Simulation summary

compound & case & method & remark & initial-state O 1s binding-energy shift (relative to its element's mean in the defect-free film) [eV] & initial-state O 1s binding-energy shift (relative to the same atom without the defect) [eV] \\
\hline
amorphous In-Ga-Zn oxide (In:Ga:Zn = 3:1:1) & O atom (neighbours Zn at 1.90 Å (which has 4 O), Zn at 1.91 Å (5 O), In at 2.01 Å (4 O); 1.8 Å from the defect) at an O vacancy with one H 4.0 Å away (charge -1; as H on metal; the missing O was bonded to 2 In and 2 Zn; the metals nearest to the vacant site are Ga at 1.6 Å, In at 1.6 Å, Zn at 2.1 Å, Ga at 3.2 Å and Zn at 3.4 Å) & r2SCAN meta-GGA & not checked against measurements; a learned potential made the glass; it may ionize in a larger cell; metals trap two of the electrons, and in HSE06 such forms are almost never as stable as charge +1; without the cell's charged background, about 0.2 eV higher per unit of positive charge; with the core hole its sign may differ & -1.30 & -1.36 \\
amorphous In-Zn oxide (In:Zn = 1:2) & O atom (bonded to 1 In and 3 Zn; 2.59 Å from the defect) at an O vacancy with one H 4.2 Å away (charge -1; as H on metal; the missing O was bonded to 2 In and 2 Zn; the metals nearest to the vacant site are In at 1.6 Å, Zn at 2.0 Å, Zn at 2.5 Å, In at 3.1 Å and Zn at 3.3 Å) & r2SCAN meta-GGA & not checked against measurements; a learned potential made the glass; it may ionize in a larger cell; metals trap two of the electrons, and in HSE06 such forms are almost never as stable as charge +1; without the cell's charged background, about 0.2 eV higher per unit of positive charge; with the core hole its sign may differ & -0.43 & -0.26 \\
a-GaZnO (Ga:Zn = 2:1) & O atom (bonded to 3 Ga and 1 Zn; 2.76 Å from the defect) at interstitial H (charge +1; as a hydroxyl; nearest metals Ga at 2.4 Å, Ga at 2.5 Å, Zn at 2.5 Å, Ga at 2.6 Å and Ga at 3.4 Å) & r2SCAN meta-GGA & not checked against measurements; a learned potential made the glass; includes a lasting rearrangement of the glass; without the cell's charged background, about 0.2 eV higher per unit of positive charge; with the core hole its sign may differ & -0.46 & -0.24 \\
a-GaZnO (Ga:Zn = 1:5) & O atom (neighbours Ga at 1.82 Å (which has 4 O), Zn at 1.93 Å (4 O), Zn at 1.96 Å (3 O); 2.5 Å from the defect) at an O vacancy (charge 0; the missing O was bonded to 1 Ga and 3 Zn; nearest metals Zn at 1.5 Å, Zn at 1.6 Å, Zn at 1.6 Å, Ga at 2.6 Å and Zn at 3.2 Å) & r2SCAN meta-GGA & not checked against measurements; a learned potential made the glass; with the core hole its sign may differ & -0.56 & -0.36 \\
amorphous In-Ga oxide (In:Ga = 1:5) & O atom (bonded to 3 Ga; 3.03 Å from the defect) at an O vacancy holding one H (charge +1; as H on metal; the missing O was bonded to 3 Ga; nearest metals Ga at 1.9 Å, Ga at 2.2 Å, Ga at 2.5 Å, Ga at 3.4 Å and Ga at 3.4 Å) & r2SCAN meta-GGA & not checked against measurements; a learned potential made the glass; includes a lasting rearrangement of the glass; without the cell's charged background, about 0.2 eV higher per unit of positive charge; with the core hole its sign may differ & 0.11 & 0.23 \\
a-In$_{2}$O$_{3}$ & O atom (bonded to 3 In; 3.60 Å from the defect) at interstitial H (charge +1; as a hydroxyl; nearest metals In at 2.4 Å, In at 2.7 Å, In at 2.8 Å, In at 2.9 Å and In at 3.7 Å) & r2SCAN meta-GGA & not checked against measurements; a learned potential made the glass; without the cell's charged background, about 0.2 eV higher per unit of positive charge; with the core hole its sign may differ & -0.21 & 0.04 \\
amorphous Ga2O3 & O atom (neighbours Ga at 1.83 Å (which has 4 O), Ga at 1.93 Å (5 O), Ga at 1.97 Å (4 O); 3.03 Å from the defect) at an O vacancy (charge 0; the missing O was bonded to 3 Ga; nearest metals Ga at 1.4 Å, Ga at 1.7 Å, Ga at 2.3 Å, Ga at 3.3 Å and Ga at 3.4 Å) & r2SCAN meta-GGA & not checked against measurements; a learned potential made the glass; includes a lasting rearrangement of the glass; with the core hole its sign may differ & -0.46 & -0.94 \\
a-InGaO (In:Ga = 1:2) & O atom (bonded to 3 In; 3.01 Å from the defect) at an O vacancy holding one H (charge +1; as H on metal; the missing O was bonded to 3 Ga; nearest metals Ga at 1.6 Å, Ga at 2.8 Å, Ga at 2.9 Å, In at 3.1 Å and Ga at 3.5 Å) & r2SCAN meta-GGA & not checked against measurements; a learned potential made the glass; without the cell's charged background, about 0.2 eV higher per unit of positive charge; with the core hole its sign may differ & -0.28 & -0.17 \\
amorphous In-Ga-Zn-O (In:Ga:Zn = 1:2:1) & O atom (neighbours Ga at 1.88 Å (which has 3 O), Zn at 1.89 Å (4 O), In at 2.12 Å (5 O); 3.48 Å from the defect) at an O vacancy holding one H (charge -1; as H on metal; the missing O was bonded to 1 In and 2 Ga; nearest metals Ga at 1.7 Å, Ga at 2.1 Å, Ga at 2.5 Å, In at 3.2 Å and In at 3.4 Å) & r2SCAN meta-GGA & not checked against measurements; a learned potential made the glass; metals trap two of the electrons, and in HSE06 such forms are almost never as stable as charge +1; includes a lasting rearrangement of the glass; without the cell's charged background, about 0.2 eV higher per unit of positive charge; with the core hole its sign may differ & -0.76 & -0.90 \\
a-InZnO (In:Zn = 2:1) & O atom (bonded to 2 In and 1 Zn; 2.77 Å from the defect) at interstitial H (charge -1; as a hydroxyl; nearest metals Zn at 2.4 Å, Zn at 2.5 Å, In at 2.7 Å, In at 2.8 Å and In at 3.0 Å) & r2SCAN meta-GGA & not checked against measurements; a learned potential made the glass; metals trap two of the electrons, and in HSE06 such forms are almost never as stable as charge +1; includes a lasting rearrangement of the glass; without the cell's charged background, about 0.2 eV higher per unit of positive charge; with the core hole its sign may differ & -0.18 & -0.07 \\
amorphous In-Ga-Zn oxide (In:Ga:Zn = 2:1:2) & O atom (bonded to 2 In, 1 Ga and 1 Zn; 2.69 Å from the defect) at interstitial H (charge -1; as a hydroxyl; nearest metals In at 2.7 Å, Zn at 2.7 Å, Zn at 2.7 Å, Ga at 2.9 Å and Zn at 3.0 Å) & r2SCAN meta-GGA & not checked against measurements; a learned potential made the glass; metals trap two of the electrons, and in HSE06 such forms are almost never as stable as charge +1; includes a lasting rearrangement of the glass; without the cell's charged background, about 0.2 eV higher per unit of positive charge; with the core hole its sign may differ & 0.56 & 0.08 \\
amorphous In-Ga oxide (In:Ga = 2:1) & O atom (bonded to 3 In and 1 Ga; 3.72 Å from the defect) at an O vacancy (charge +2; the missing O was bonded to 3 In; nearest metals In at 2.3 Å, In at 2.6 Å, Ga at 2.9 Å, In at 3.3 Å and Ga at 3.4 Å) & r2SCAN meta-GGA & not checked against measurements; a learned potential made the glass; without the cell's charged background, about 0.2 eV higher per unit of positive charge; with the core hole its sign may differ & -0.02 & -0.11 \\